DFT results

| compound | case | theory | remark | thermodynamic threshold energy at 0 K [eV] |
|---|---|---|---|---|
| fragmentation of gaseous WO2(NH2) into WO2 and NH2⁻ upon electron capture | - | r2SCAN-D4//ωB97X-D3(BJ) | not checked against measurements | 4.08 |
| gas-phase ion-pair formation e⁻ + CuCp(SMe2) → Cu(SMe2)⁺ + Cp⁻ + e⁻ | - | r2SCAN-D4//ωB97X-D3(BJ) | not checked against measurements | 7.55 |
| F⁻ formation from gaseous CFBrI2 by electron-induced ion-pair dissociation, leaving CBrI2⁺ | - | ωB97M-V//ωB97X-D3(BJ) | not checked against measurements | 8.62 |
| the gas-phase dissociative ionization e⁻ + Zr(OtBu)4 → Zr(OtBu)3 + OtBu⁺ (rearranged) + 2 e⁻ | - | ωB97M-V//ωB97X-D3(BJ) | not checked against measurements | 10.87 |
| dissociative electron capture by SnS yielding Sn⁻ + S in the gas phase | - | CCSD(T)//ωB97X-D3(BJ) | not checked against measurements | 3.58 |
| reaction As(SH)2(g) + e⁻ → As(SH)⁺(g) + SH(g) + 2e⁻ | - | CCSD(T)//ωB97X-D3(BJ) | not checked against measurements | 10.64 |
| gas-phase dissociative ionization e⁻ + CoMe(CO) → Co(CO)⁺ + CH3 + 2 e⁻ | - | B2GP-PLYP-D3(BJ)//ωB97X-D3(BJ) | not checked against measurements | 9.66 |
| F-loss channel forming HfF3⁻ in DEA to gaseous HfF4 | - | CCSD(T)//ωB97X-D3(BJ) | not checked against measurements | 5.63 |
| gas-phase dissociative electron attachment e⁻ + SiH2F(NsBu2) → SiHF(NsBu2) + H⁻ | - | r2SCAN-D4//ωB97X-D3(BJ) | not checked against measurements | 3.13 |
| the gas-phase dissociative electron attachment e⁻ + HfF2(NMe2) → HfF(NMe2)⁻ + F | - | B2GP-PLYP-D3(BJ)//ωB97X-D3(BJ) | not checked against measurements | 6.42 |
| electron-induced dipolar dissociation of gaseous TiCl2(OH)2 into TiCl2(OH)⁺ and OH⁻ | - | B2GP-PLYP-D3(BJ)//ωB97X-D3(BJ) | not checked against measurements | 11.09 |
| the gas-phase dissociative electron attachment e⁻ + SiHMeCl2 → SiHCl2⁻ + CH3 | - | B2GP-PLYP-D3(BJ)//ωB97X-D3(BJ) | not checked against measurements | 1.62 |
| gas-phase dissociative ionization e⁻ + MoCp(allyl)(CO) → MoCp(allyl)⁺ + CO + 2 e⁻ | - | ωB97M-V//ωB97X-D3(BJ) | not checked against measurements; a ground state's spin is unsure | 7.74 |
| dissociative ionization of gaseous CHBr2 into CHBr + Br⁺ + 2 e⁻ by electron impact | - | B2GP-PLYP-D3(BJ)//ωB97X-D3(BJ) | not checked against measurements; a ground state's spin is unsure | 14.71 |
| gas-phase dissociative ionization e⁻ + SiCpCl → SiCp⁺ + Cl + 2 e⁻ | - | r2SCAN-D4//ωB97X-D3(BJ) | not checked against measurements | 9.57 |
| the gas-phase dissociative electron attachment e⁻ + TeHPh → TePh + H⁻ | - | B2GP-PLYP-D3(BJ)//ωB97X-D3(BJ) | not checked against measurements | 2.05 |
| the gas-phase dissociative ionization e⁻ + OsO2F2 → OsO2F⁺ + F + 2 e⁻ | - | PBE0-D3(BJ)//ωB97X-D3(BJ) | not checked against measurements | 13.63 |
| MoO2Cl⁺ formation from gas-phase MoO2ClI (e⁻ + MoO2ClI → MoO2Cl⁺ + I + 2e⁻) | - | r2SCAN-D4//ωB97X-D3(BJ) | not checked against measurements | 12.25 |
| gas-phase dissociative ionization e⁻ + SiMe3(OAc) → SiMe2(OAc)⁺ + CH3 + 2 e⁻ | - | ωB97M-V//ωB97X-D3(BJ) | not checked against measurements | 9.13 |
| gas-phase dissociative electron attachment e⁻ + ZnEt(OiPr) → ZnEt⁻ + OiPr | - | ωB97M-V//ωB97X-D3(BJ) | not checked against measurements | 2.97 |
| the gas-phase dissociative ionization e⁻ + ZnMe(NC4H8) → Zn(NC4H8) + CH3⁺ + 2 e⁻ | ligand: pyrrolidino | B2GP-PLYP-D3(BJ)//ωB97X-D3(BJ) | not checked against measurements | 12.93 |
| dissociative (e,2e) reaction of gas-phase GaI yielding Ga⁺ and atomic I | - | B2GP-PLYP-D3(BJ)//ωB97X-D3(BJ) | not checked against measurements | 9.46 |
| gas-phase dissociative electron attachment e⁻ + SnMe2Br2 → SnMe2Br + Br⁻ | - | PBE0-D3(BJ)//ωB97X-D3(BJ) | not checked against measurements | 0.20 |
| dissociative electron capture by SeCl yielding Se⁻ + Cl in the gas phase | - | ωB97M-V//ωB97X-D3(BJ) | not checked against measurements | 0.74 |